DFT results

Compound & Space group & System & Method & Remark & Result \\
\hline
Zr3Al & Pm-3m & 0.2 at.% excess Al & PBEsol + dilute-defect thermodynamics & the same calculation in r2SCAN missed its lab check on diffusion in compounds & sum of effective vacancy formation energy and migration energy for diffusion via Al vacancies at 300 °C 5.15 eV; sum of effective vacancy formation energy and migration energy for diffusion via Zr vacancies at 300 °C 2.97 eV; Q_eff (300 °C, Al antisite-vacancy pair, formation + migration) 2.85 eV; effective activation energy for diffusion via the Al interstitial at 300 °C (formation + migration) 3.45 eV; effective activation energy for diffusion via the Zr interstitial at 300 °C (formation + migration) 5.11 eV \\
Al3Nb & I4/mmm & 0.2 at.% excess Al, D022 structure & PBEsol + dilute-defect thermodynamics & the same calculation in r2SCAN missed its lab check on diffusion in compounds & E_a,eff for V_Al-mediated diffusion along [001] at 300 °C (formation + migration) 3.78 eV; Arrhenius activation energy of D_c for the Al antisite-vacancy pair at 300 °C, including defect formation and migration 5.71 eV; Arrhenius activation energy of D_c for the Nb antisite-vacancy pair at 300 °C, including defect formation and migration 7.86 eV; effective activation energy of Al interstitial diffusion along the c axis at 300 °C (formation + migration) 4.81 eV \\
cubic RhAl & Pm3̄m & Al excess of 0.2 at.% & RPBE + dilute-defect thermodynamics & the same calculation in r2SCAN missed its lab check on diffusion in compounds & sum of effective vacancy formation energy and migration energy for diffusion via Al vacancies at 300 °C 3.46 eV; sum of effective vacancy formation energy and migration energy for diffusion via Rh vacancies at 300 °C 3.16 eV; Q_eff (300 °C, Al antisite-vacancy pair, formation + migration) 4.31 eV; Q_eff (300 °C, Rh antisite-vacancy pair, formation + migration) 7.33 eV; Q_eff for diffusion via divacancies at 300 °C, E_f + E_m 3.51 eV; effective activation energy for diffusion via the Rh interstitial at 300 °C (formation + migration) 7.76 eV \\
ZrAl & Cmcm & 0.2 at.% excess Al & r²SCAN + dilute-defect thermodynamics & this method missed its lab check on diffusion in compounds; a lower path may exist & E_a,eff(V_Al, ∥b, 300 °C), formation + migration 7.81 eV; total effective activation energy Q_b for diffusion parallel to the b axis by the Al antisite/vacancy defect pair at 300 °C, sum of formation and migration terms 4.10 eV; total effective activation energy Q_b for diffusion parallel to the b axis by the Zr antisite/vacancy defect pair at 300 °C, sum of formation and migration terms 7.66 eV; effective activation energy for divacancy-mediated diffusion along the b axis at 300 °C (formation + migration) 6.62 eV \\
tetragonal Ru₂Al₃ & I4/mmm & Al excess of 0.2 at.% & r²SCAN + dilute-defect thermodynamics & this method missed its lab check on diffusion in compounds; uses lower magnetic states in which it wasn't relaxed & total effective activation energy (vacancy formation plus migration) for diffusion perpendicular to the c axis by Al vacancies at 300 °C 3.99 eV; total effective activation energy (vacancy formation plus migration) for diffusion perpendicular to the c axis by Ru vacancies at 300 °C 3.60 eV; E_a = E_f + E_m for diffusion in the ab plane mediated by Al antisite-vacancy pairs at 300 °C, effective value 3.18 eV; E_a = E_f + E_m for diffusion in the ab plane mediated by Ru antisite-vacancy pairs at 300 °C, effective value 7.52 eV; effective activation energy for divacancy-mediated diffusion in the basal plane at 300 °C (formation + migration) 5.07 eV; Q_eff (E_f + E_m) for diffusion via Al interstitials, ⊥ c, 300 °C 4.56 eV \\
orthorhombic Al₂Ti & Cmmm & off-stoichiometric with 0.2 at% extra Ti, axes chosen so that a < b & RPBE + dilute-defect thermodynamics & the same calculation in r2SCAN missed its lab check on diffusion in compounds & E_a,eff(V_Al, ∥b, 300 °C), formation + migration 2.72 eV; E_a,eff(V_Ti, ∥b, 300 °C), formation + migration 4.17 eV; total effective activation energy Q_b for diffusion parallel to the b axis by the Ti antisite/vacancy defect pair at 300 °C, sum of formation and migration terms 2.78 eV; effective activation energy for diffusion via Al interstitials along the b axis at 300 °C (formation + migration) 5.66 eV \\
hexagonal Al₃Y & P6₃/mmc & Y excess of 0.2 at.% & RPBE + dilute-defect thermodynamics & the same calculation in r2SCAN missed its lab check on diffusion in compounds & total effective activation energy (vacancy formation plus migration) for diffusion perpendicular to the c axis by Al vacancies at 300 °C 2.62 eV; E_a = E_f + E_m for diffusion in the ab plane mediated by Al antisite-vacancy pairs at 300 °C, effective value 10.13 eV; E_a = E_f + E_m for diffusion in the ab plane mediated by Y antisite-vacancy pairs at 300 °C, effective value 2.25 eV; Q_eff (E_f + E_m) for diffusion via Al interstitials, ⊥ c, 300 °C 3.76 eV \\
trigonal Ni₂Al₃ & P3̄m1 & Al excess of 0.2 at.% & PBEsol + dilute-defect thermodynamics & the same calculation in r2SCAN missed its lab check on diffusion in compounds & total effective activation energy (vacancy formation plus migration) for diffusion perpendicular to the c axis by Al vacancies at 300 °C 3.74 eV; total effective activation energy (vacancy formation plus migration) for diffusion perpendicular to the c axis by Ni vacancies at 300 °C 2.80 eV; Q_eff (E_f + E_m) for diffusion via Ni interstitials, ⊥ c, 300 °C 3.33 eV \\
orthorhombic HfAl & Cmcm & Hf excess of 0.2 at.% & RPBE + dilute-defect thermodynamics & the same calculation in r2SCAN missed its lab check on diffusion in compounds & effective activation energy for Al vacancy-mediated diffusion along the a axis at 300 °C (formation + migration) 3.00 eV; effective activation energy for Hf vacancy-mediated diffusion along the a axis at 300 °C (formation + migration) 4.92 eV; E_a = E_f + E_m for diffusion along [100] mediated by Hf antisite-vacancy pairs at 300 °C, effective value 2.46 eV; effective activation energy for Al interstitial-mediated diffusion along the a axis at 300 °C (formation + migration) 3.89 eV; effective activation energy for Hf interstitial-mediated diffusion along the a axis at 300 °C (formation + migration) 4.59 eV \\
cubic Mo₃Al & Pm3̄n & Al excess of 0.2 at.% & RPBE + dilute-defect thermodynamics & the same calculation in r2SCAN missed its lab check on diffusion in compounds & sum of effective vacancy formation energy and migration energy for diffusion via Al vacancies at 300 °C 7.60 eV; sum of effective vacancy formation energy and migration energy for diffusion via Mo vacancies at 300 °C 4.07 eV; Q_eff (300 °C, Al antisite-vacancy pair, formation + migration) 5.08 eV; Q_eff (300 °C, Mo antisite-vacancy pair, formation + migration) 9.78 eV; effective activation energy for diffusion via the Al interstitial at 300 °C (formation + migration) 5.89 eV; effective activation energy for diffusion via the Mo interstitial at 300 °C (formation + migration) 7.76 eV \\
trigonal Pt₂Al₃ & P3̄m1 & Pt excess of 0.2 at.% & r²SCAN + dilute-defect thermodynamics & this method missed its lab check on diffusion in compounds & total effective activation energy (vacancy formation plus migration) for diffusion perpendicular to the c axis by Al vacancies at 300 °C 1.98 eV; total effective activation energy (vacancy formation plus migration) for diffusion perpendicular to the c axis by Pt vacancies at 300 °C 5.76 eV; E_a = E_f + E_m for diffusion in the ab plane mediated by Pt antisite-vacancy pairs at 300 °C, effective value 1.97 eV; Q_eff (E_f + E_m) for diffusion via Al interstitials, ⊥ c, 300 °C 3.67 eV; Q_eff (E_f + E_m) for diffusion via Pt interstitials, ⊥ c, 300 °C 2.31 eV \\
cubic OsAl & Pm3̄m & Al excess of 0.2 at.% & r²SCAN + dilute-defect thermodynamics & this method missed its lab check on diffusion in compounds; uses lower magnetic states in which it wasn't relaxed & sum of effective vacancy formation energy and migration energy for diffusion via Al vacancies at 300 °C 5.83 eV; sum of effective vacancy formation energy and migration energy for diffusion via Os vacancies at 300 °C 3.85 eV; Q_eff (300 °C, Al antisite-vacancy pair, formation + migration) 3.74 eV; effective activation energy for diffusion via the Os interstitial at 300 °C (formation + migration) 7.06 eV \\
tetragonal Al₃Zr & I4/mmm & D0_23 structure, 0.2 at.% excess Al & r²SCAN + dilute-defect thermodynamics & this method missed its lab check on diffusion in compounds & E_a,eff for V_Al-mediated diffusion along [001] at 300 °C (formation + migration) 3.28 eV \\
cubic Al₂Ca & Fd3̄m & Ca excess of 0.2 at.% & RPBE + dilute-defect thermodynamics & the same calculation in r2SCAN missed its lab check on diffusion in compounds & sum of effective vacancy formation energy and migration energy for diffusion via Al vacancies at 300 °C 1.37 eV; sum of effective vacancy formation energy and migration energy for diffusion via Ca vacancies at 300 °C 3.06 eV; Q_eff (300 °C, Al antisite-vacancy pair, formation + migration) 6.29 eV; Q_eff (300 °C, Ca antisite-vacancy pair, formation + migration) 1.33 eV; Q_eff for diffusion via divacancies at 300 °C, E_f + E_m 3.60 eV; effective activation energy for diffusion via the Al interstitial at 300 °C (formation + migration) 3.42 eV \\
tetragonal Al₄Ca & I4/mmm & Ca excess of 0.2 at.% & PBEsol + dilute-defect thermodynamics & the same calculation in r2SCAN missed its lab check on diffusion in compounds & total effective activation energy (vacancy formation plus migration) for diffusion perpendicular to the c axis by Al vacancies at 300 °C 0.24 eV; E_a = E_f + E_m for diffusion in the ab plane mediated by Ca antisite-vacancy pairs at 300 °C, effective value 1.36 eV; Q_eff (E_f + E_m) for diffusion via Al interstitials, ⊥ c, 300 °C 2.55 eV \\
Al3Ti & I4/mmm & 0.2 at.% excess Ti, D022 structure & RPBE + dilute-defect thermodynamics & the same calculation in r2SCAN missed its lab check on diffusion in compounds & total effective activation energy (vacancy formation plus migration) for diffusion perpendicular to the c axis by Al vacancies at 300 °C 2.59 eV; total effective activation energy (vacancy formation plus migration) for diffusion perpendicular to the c axis by Ti vacancies at 300 °C 4.82 eV; E_a = E_f + E_m for diffusion in the ab plane mediated by Al antisite-vacancy pairs at 300 °C, effective value 7.59 eV; E_a = E_f + E_m for diffusion in the ab plane mediated by Ti antisite-vacancy pairs at 300 °C, effective value 2.80 eV; effective activation energy for divacancy-mediated diffusion in the basal plane at 300 °C (formation + migration) 4.98 eV; Q_eff (E_f + E_m) for diffusion via Al interstitials, ⊥ c, 300 °C 3.43 eV \\
cubic Al₂La & Fd3̄m & La excess of 0.2 at.% & RPBE + dilute-defect thermodynamics & the same calculation in r2SCAN missed its lab check on diffusion in compounds & sum of effective vacancy formation energy and migration energy for diffusion via Al vacancies at 300 °C 1.50 eV; sum of effective vacancy formation energy and migration energy for diffusion via La vacancies at 300 °C 2.99 eV; Q_eff (300 °C, Al antisite-vacancy pair, formation + migration) 7.09 eV; Q_eff (300 °C, La antisite-vacancy pair, formation + migration) 1.49 eV; Q_eff for diffusion via divacancies at 300 °C, E_f + E_m 3.68 eV; effective activation energy for diffusion via the Al interstitial at 300 °C (formation + migration) 3.55 eV \\
trigonal Cu₂Al₃ & P3̄m1 & Al excess of 0.2 at.% & PBEsol + dilute-defect thermodynamics & the same calculation in r2SCAN missed its lab check on diffusion in compounds & E_a,eff for V_Al-mediated diffusion along [001] at 300 °C (formation + migration) 1.20 eV; effective activation energy of Al interstitial diffusion along the c axis at 300 °C (formation + migration) 1.91 eV \\
tetragonal Al₃Ta & I4/mmm & tetragonal D0_22, Al excess of 0.2 at.% & r²SCAN + dilute-defect thermodynamics & this method missed its lab check on diffusion in compounds & total effective activation energy (vacancy formation plus migration) for diffusion perpendicular to the c axis by Al vacancies at 300 °C 3.34 eV; E_a = E_f + E_m for diffusion in the ab plane mediated by Al antisite-vacancy pairs at 300 °C, effective value 5.34 eV; E_a = E_f + E_m for diffusion in the ab plane mediated by Ta antisite-vacancy pairs at 300 °C, effective value 6.68 eV; Q_eff (E_f + E_m) for diffusion via Al interstitials, ⊥ c, 300 °C 4.86 eV; Q_eff (E_f + E_m) for diffusion via Ta interstitials, ⊥ c, 300 °C 9.24 eV \\
orthorhombic Cu₃Al & Pmmn & off-stoichiometric with 0.2 at% extra Al, axes chosen so that a < b & r²SCAN + dilute-defect thermodynamics & this method missed its lab check on diffusion in compounds & effective activation energy for Al vacancy-mediated diffusion along the a axis at 300 °C (formation + migration) 2.74 eV; effective activation energy for Cu vacancy-mediated diffusion along the a axis at 300 °C (formation + migration) 1.84 eV; E_a = E_f + E_m for diffusion along [100] mediated by Cu antisite-vacancy pairs at 300 °C, effective value 3.25 eV; effective activation energy for Cu interstitial-mediated diffusion along the a axis at 300 °C (formation + migration) 3.43 eV \\
monoclinic Al₈Mo₃ & C2/m & 0.2 at.% Mo-rich, unit cell with β = 101° & RPBE + dilute-defect thermodynamics & the same calculation in r2SCAN missed its lab check on diffusion in compounds & effective activation energy for Al vacancy-mediated diffusion along the a axis at 300 °C (formation + migration) 2.50 eV; effective activation energy for Al interstitial-mediated diffusion along the a axis at 300 °C (formation + migration) 5.29 eV \\
trigonal Pd₂Al₃ & P3̄m1 & Al excess of 0.2 at.% & PBEsol + dilute-defect thermodynamics & the same calculation in r2SCAN missed its lab check on diffusion in compounds & E_a,eff for V_Al-mediated diffusion along [001] at 300 °C (formation + migration) 3.34 eV; effective activation energy of Al interstitial diffusion along the c axis at 300 °C (formation + migration) 0.67 eV \\
hexagonal Al₅W & P6₃22 & Al excess of 0.2 at.% & RPBE + dilute-defect thermodynamics & the same calculation in r2SCAN missed its lab check on diffusion in compounds & E_a,eff for V_Al-mediated diffusion along [001] at 300 °C (formation + migration) 2.20 eV; Arrhenius activation energy of D_c for the Al antisite-vacancy pair at 300 °C, including defect formation and migration 4.72 eV; effective activation energy of Al interstitial diffusion along the c axis at 300 °C (formation + migration) 4.19 eV \\
monoclinic AuAl & P2₁/m & 0.2 at.% Al-rich, unit cell with β = 92° & r²SCAN + dilute-defect thermodynamics & this method missed its lab check on diffusion in compounds & effective activation energy at 300 °C of diffusion by the Al vacancy, formation plus migration (across (100)) 2.11 eV; effective activation energy at 300 °C of diffusion by the Au interstitial, formation plus migration (across (100)) 3.24 eV \\
Al5Mo & R-3c & 0.2 at.% excess Al & RPBE + dilute-defect thermodynamics & the same calculation in r2SCAN missed its lab check on diffusion in compounds & E_a,eff for V_Al-mediated diffusion along [001] at 300 °C (formation + migration) 1.51 eV; Arrhenius activation energy of D_c for the Al antisite-vacancy pair at 300 °C, including defect formation and migration 4.32 eV; Arrhenius activation energy of D_c for the Mo antisite-vacancy pair at 300 °C, including defect formation and migration 5.90 eV \\
orthorhombic Al₃Ni & Pnma & Ni excess of 0.2 at.% & r²SCAN + dilute-defect thermodynamics & this method missed its lab check on diffusion in compounds & effective activation energy for Al vacancy-mediated diffusion along the a axis at 300 °C (formation + migration) 1.86 eV; effective activation energy for Al interstitial-mediated diffusion along the a axis at 300 °C (formation + migration) 3.08 eV; effective activation energy for Ni interstitial-mediated diffusion along the a axis at 300 °C (formation + migration) 1.73 eV \\
cubic Al₂Sc & Fd3̄m & Al excess of 0.2 at.% & RPBE + dilute-defect thermodynamics & the same calculation in r2SCAN missed its lab check on diffusion in compounds & sum of effective vacancy formation energy and migration energy for diffusion via Al vacancies at 300 °C 2.34 eV; sum of effective vacancy formation energy and migration energy for diffusion via Sc vacancies at 300 °C 1.74 eV; Q_eff (300 °C, Al antisite-vacancy pair, formation + migration) 2.01 eV; Q_eff (300 °C, Sc antisite-vacancy pair, formation + migration) 5.13 eV; Q_eff for diffusion via divacancies at 300 °C, E_f + E_m 3.33 eV \\
hexagonal Zr₄Al₃ & P6/mmm & Zr excess of 0.2 at.% & RPBE + dilute-defect thermodynamics & the same calculation in r2SCAN missed its lab check on diffusion in compounds; a lower path may exist & E_a,eff for V_Al-mediated diffusion along [001] at 300 °C (formation + migration) 7.28 eV; Arrhenius activation energy of D_c for the Zr antisite-vacancy pair at 300 °C, including defect formation and migration 5.77 eV; effective E_a of diffusion by the divacancy mechanism at 300 °C, c direction, sum of formation and migration energies 5.70 eV; effective activation energy of Al interstitial diffusion along the c axis at 300 °C (formation + migration) 5.78 eV; effective activation energy of Zr interstitial diffusion along the c axis at 300 °C (formation + migration) 4.75 eV \\
Re2Al & I4/mmm & 0.2 at.% excess Re & PBEsol + dilute-defect thermodynamics & the same calculation in r2SCAN missed its lab check on diffusion in compounds & total effective activation energy (vacancy formation plus migration) for diffusion perpendicular to the c axis by Al vacancies at 300 °C 5.18 eV; E_a = E_f + E_m for diffusion in the ab plane mediated by Al antisite-vacancy pairs at 300 °C, effective value 7.41 eV; E_a = E_f + E_m for diffusion in the ab plane mediated by Re antisite-vacancy pairs at 300 °C, effective value 5.12 eV \\
monoclinic CuAl & C2/m & 0.2 at.% Al-rich, unit cell with β = 125° & r²SCAN + dilute-defect thermodynamics & this method missed its lab check on diffusion in compounds & effective activation energy for Al vacancy-mediated diffusion along the a axis at 300 °C (formation + migration) 2.24 eV; effective activation energy for Cu vacancy-mediated diffusion along the a axis at 300 °C (formation + migration) 1.62 eV; effective activation energy for Al interstitial-mediated diffusion along the a axis at 300 °C (formation + migration) 1.91 eV; effective activation energy for Cu interstitial-mediated diffusion along the a axis at 300 °C (formation + migration) 2.36 eV \\
orthorhombic Ni₅Al₃ & Cmmm & off-stoichiometric with 0.2 at% extra Al, axes chosen so that a < b & RPBE + dilute-defect thermodynamics & the same calculation in r2SCAN missed its lab check on diffusion in compounds & E_a,eff for V_Al-mediated diffusion along [001] at 300 °C (formation + migration) 2.82 eV; E_a,eff for V_Ni-mediated diffusion along [001] at 300 °C (formation + migration) 2.46 eV; Arrhenius activation energy of D_c for the Al antisite-vacancy pair at 300 °C, including defect formation and migration 2.42 eV; effective activation energy of Ni interstitial diffusion along the c axis at 300 °C (formation + migration) 3.91 eV \\
cubic PtAl & P2₁3 & Al excess of 0.2 at.% & RPBE + dilute-defect thermodynamics & the same calculation in r2SCAN missed its lab check on diffusion in compounds & sum of effective vacancy formation energy and migration energy for diffusion via Al vacancies at 300 °C 3.53 eV; sum of effective vacancy formation energy and migration energy for diffusion via Pt vacancies at 300 °C 2.42 eV; Q_eff (300 °C, Al antisite-vacancy pair, formation + migration) 2.43 eV; Q_eff (300 °C, Pt antisite-vacancy pair, formation + migration) 6.98 eV; effective activation energy for diffusion via the Al interstitial at 300 °C (formation + migration) 3.64 eV; effective activation energy for diffusion via the Pt interstitial at 300 °C (formation + migration) 5.66 eV \\